{"formula": "Pd", "sg": "Fm-3m", "xc": "DFT-PBE", "density of states within about 0.2 eV of the Fermi energy [states/eV per atom]": 2.230, "average Fermi velocity [10⁵ m/s]": 2.753}